Computed values

Within DFT-HSE06, cubic Ce<sub>6</sub>Ga<sub>2</sub>ON (Fm-3m) is found to have a magnetic moment of 0.63 μB/atom.
Within DFT-PBEsol, Co2Si (Fm-3m) (-2% biaxial strain in the (001) plane) is found to have a magnetic moment of 0.16 μB/atom.
Within DFT-PBEsol, orthorhombic Sr<sub>2</sub>MnO<sub>3</sub> (Immm) (+0.5% uniaxial strain along [010]) is found to have a magnetic moment of 0.53 μB/atom.
MnTiF6 (Fm-3m) (+2% uniaxial strain along [111], other dimensions held) was studied in DFT-PBEsol, where its magnetic moment equals 0.62 μB/atom.